Simulation summary

LiMgAlF6 (space group P312); PET-OMat, on slabs that it relaxed and DFT didn't; mean surface energy of the equilibrium shape, from slabs that a learned potential alone relaxed: 0.40 J/m²; share of the equilibrium shape on its main form of face, from slabs that a learned potential alone relaxed: 40 %; flatness of the equilibrium shape, from slabs that a learned potential alone relaxed: 2.64; elongation of the equilibrium shape, from slabs that a learned potential alone relaxed: 1; sphericity of the equilibrium shape, from slabs that a learned potential alone relaxed: 0.81
Ag3Cd2 (space group P-3m1), face: (0 0 1); PET-OMat, on slabs that it relaxed and DFT didn't; mean surface energy of the equilibrium shape, from slabs that a learned potential alone relaxed: 0.47 J/m²; share of the equilibrium shape on its main form of face, from slabs that a learned potential alone relaxed: 45 %; flatness of the equilibrium shape, from slabs that a learned potential alone relaxed: 1.27; elongation of the equilibrium shape, from slabs that a learned potential alone relaxed: 1; sphericity of the equilibrium shape, from slabs that a learned potential alone relaxed: 0.89; share of the equilibrium shape on {001}, from slabs that a learned potential alone relaxed: 33 %
Mg2Hf3 (space group P-3m1), face: (0 0 1); PET-OMat, on slabs that it relaxed and DFT didn't; mean surface energy of the equilibrium shape, from slabs that a learned potential alone relaxed: 1.04 J/m²; share of the equilibrium shape on its main form of face, from slabs that a learned potential alone relaxed: 39 %; flatness of the equilibrium shape, from slabs that a learned potential alone relaxed: 1.69; elongation of the equilibrium shape, from slabs that a learned potential alone relaxed: 1; sphericity of the equilibrium shape, from slabs that a learned potential alone relaxed: 0.89; share of the equilibrium shape on {001}, from slabs that a learned potential alone relaxed: 39 %
KTa(BO3)2 (space group R-3); PET-OMat, on slabs that it relaxed and DFT didn't; mean surface energy of the equilibrium shape, from slabs that a learned potential alone relaxed: 0.54 J/m²; share of the equilibrium shape on its main form of face, from slabs that a learned potential alone relaxed: 51 %; flatness of the equilibrium shape, from slabs that a learned potential alone relaxed: 3.46; elongation of the equilibrium shape, from slabs that a learned potential alone relaxed: 1; sphericity of the equilibrium shape, from slabs that a learned potential alone relaxed: 0.71
GdPtP (space group P-6m2), face: (0 0 1); PET-OMat, on slabs that it relaxed and DFT didn't; mean surface energy of the equilibrium shape, from slabs that a learned potential alone relaxed: 0.98 J/m²; share of the equilibrium shape on its main form of face, from slabs that a learned potential alone relaxed: 96 %; flatness of the equilibrium shape, from slabs that a learned potential alone relaxed: 1.19; elongation of the equilibrium shape, from slabs that a learned potential alone relaxed: 1; sphericity of the equilibrium shape, from slabs that a learned potential alone relaxed: 0.89; share of the equilibrium shape on {001}, from slabs that a learned potential alone relaxed: 2 %
chalcopyrite copper aluminum disulfide; PET-OMat, on slabs that it relaxed and DFT didn't; mean surface energy of the equilibrium shape, from slabs that a learned potential alone relaxed: 0.49 J/m²; share of the equilibrium shape on its main form of face, from slabs that a learned potential alone relaxed: 57 %; flatness of the equilibrium shape, from slabs that a learned potential alone relaxed: 1; elongation of the equilibrium shape, from slabs that a learned potential alone relaxed: 1.32; sphericity of the equilibrium shape, from slabs that a learned potential alone relaxed: 0.91
YTiNbO6 (space group Cm); PET-OMat, on slabs that it relaxed and DFT didn't; mean surface energy of the equilibrium shape, from slabs that a learned potential alone relaxed: 0.85 J/m²; share of the equilibrium shape on its main form of face, from slabs that a learned potential alone relaxed: 30 %; flatness of the equilibrium shape, from slabs that a learned potential alone relaxed: 1.04; elongation of the equilibrium shape, from slabs that a learned potential alone relaxed: 1.51; sphericity of the equilibrium shape, from slabs that a learned potential alone relaxed: 0.89
GdCuSi (space group P-6m2), face: (0 0 1); PET-OMat, on slabs that it relaxed and DFT didn't; mean surface energy of the equilibrium shape, from slabs that a learned potential alone relaxed: 1.11 J/m²; share of the equilibrium shape on its main form of face, from slabs that a learned potential alone relaxed: 82 %; flatness of the equilibrium shape, from slabs that a learned potential alone relaxed: 1.14; elongation of the equilibrium shape, from slabs that a learned potential alone relaxed: 1; sphericity of the equilibrium shape, from slabs that a learned potential alone relaxed: 0.92; share of the equilibrium shape on {001}, from slabs that a learned potential alone relaxed: 2 %
La2Os2I (space group P-6m2), face: (0 0 1); PET-OMat, on slabs that it relaxed and DFT didn't; mean surface energy of the equilibrium shape, from slabs that a learned potential alone relaxed: 0.45 J/m²; share of the equilibrium shape on its main form of face, from slabs that a learned potential alone relaxed: 60 %; flatness of the equilibrium shape, from slabs that a learned potential alone relaxed: 3.96; elongation of the equilibrium shape, from slabs that a learned potential alone relaxed: 1; sphericity of the equilibrium shape, from slabs that a learned potential alone relaxed: 0.71; share of the equilibrium shape on {001}, from slabs that a learned potential alone relaxed: 60 %
LiAlF4 (lithium tetrafluoroaluminate) (space group P2_1/c); PET-OMat, on slabs that it relaxed and DFT didn't; mean surface energy of the equilibrium shape, from slabs that a learned potential alone relaxed: 0.52 J/m²; share of the equilibrium shape on its main form of face, from slabs that a learned potential alone relaxed: 34 %; flatness of the equilibrium shape, from slabs that a learned potential alone relaxed: 1.07; elongation of the equilibrium shape, from slabs that a learned potential alone relaxed: 1.28; sphericity of the equilibrium shape, from slabs that a learned potential alone relaxed: 0.93
LaAgO2 (space group R-3m); PET-OMat, on slabs that it relaxed and DFT didn't; mean surface energy of the equilibrium shape, from slabs that a learned potential alone relaxed: 0.48 J/m²; share of the equilibrium shape on its main form of face, from slabs that a learned potential alone relaxed: 89 %; flatness of the equilibrium shape, from slabs that a learned potential alone relaxed: 1; elongation of the equilibrium shape, from slabs that a learned potential alone relaxed: 1.61; sphericity of the equilibrium shape, from slabs that a learned potential alone relaxed: 0.81
SrCdOS (space group P6_3mc); PET-OMat, on slabs that it relaxed and DFT didn't; mean surface energy of the equilibrium shape, from slabs that a learned potential alone relaxed: 0.57 J/m²; share of the equilibrium shape on its main form of face, from slabs that a learned potential alone relaxed: 62 %; flatness of the equilibrium shape, from slabs that a learned potential alone relaxed: 1; elongation of the equilibrium shape, from slabs that a learned potential alone relaxed: 2.25; sphericity of the equilibrium shape, from slabs that a learned potential alone relaxed: 0.87
β-LiPb (space group Pm-3m); PET-OMat, on slabs that it relaxed and DFT didn't; mean surface energy of the equilibrium shape, from slabs that a learned potential alone relaxed: 0.41 J/m²; share of the equilibrium shape on its main form of face, from slabs that a learned potential alone relaxed: 78 %; flatness of the equilibrium shape, from slabs that a learned potential alone relaxed: 1; elongation of the equilibrium shape, from slabs that a learned potential alone relaxed: 1; sphericity of the equilibrium shape, from slabs that a learned potential alone relaxed: 0.94
AcS (space group Fm-3m); PET-OMat, on slabs that it relaxed and DFT didn't; mean surface energy of the equilibrium shape, from slabs that a learned potential alone relaxed: 0.47 J/m²; share of the equilibrium shape on its main form of face, from slabs that a learned potential alone relaxed: 100 %; flatness of the equilibrium shape, from slabs that a learned potential alone relaxed: 1; elongation of the equilibrium shape, from slabs that a learned potential alone relaxed: 1; sphericity of the equilibrium shape, from slabs that a learned potential alone relaxed: 0.81
HfTiNi2P2 (space group Pmn2_1), face: (1 2 0); PET-OMat, on slabs that it relaxed and DFT didn't; mean surface energy of the equilibrium shape, from slabs that a learned potential alone relaxed: 1.64 J/m²; share of the equilibrium shape on its main form of face, from slabs that a learned potential alone relaxed: 40 %; flatness of the equilibrium shape, from slabs that a learned potential alone relaxed: 1.04; elongation of the equilibrium shape, from slabs that a learned potential alone relaxed: 1.08; sphericity of the equilibrium shape, from slabs that a learned potential alone relaxed: 0.93; share of the equilibrium shape on {120}, from slabs that a learned potential alone relaxed: 40 %
ordered Ba0.5Sr0.5O (space group P4/nmm); PET-OMat, on slabs that it relaxed and DFT didn't; mean surface energy of the equilibrium shape, from slabs that a learned potential alone relaxed: 0.30 J/m²; share of the equilibrium shape on its main form of face, from slabs that a learned potential alone relaxed: 45 %; flatness of the equilibrium shape, from slabs that a learned potential alone relaxed: 1.6; elongation of the equilibrium shape, from slabs that a learned potential alone relaxed: 1; sphericity of the equilibrium shape, from slabs that a learned potential alone relaxed: 0.80